Calculated properties

Cs3CoF5 (space group P-43m) was studied in DFT (r2SCAN), where its atomic volume equals 25 A^3/atom.
Nb8SeS (space group P4/nmm) was studied in r2SCAN+rVV10, where its atomic volume equals 18 A^3/atom.